First-principles data

compound & symmetry & functional & result \\
\hline
BaPtAs & P2_13, #198 & r²SCAN, from the optical spectrum & free-carrier plasma energy 1.52 eV \\
Li2MnWO6 & R3, #146 & DFT-r2SCAN & cell volume per atom 9.4 A^3/atom \\